Computed values

- MnFeCo6 (P4/mmm), (101) surface plane: r²SCAN surface energy σ 2.47 J/m²
- Na2AlRhO4 (C2/m): r²SCAN cell volume per atom 10.1 Å³ per atom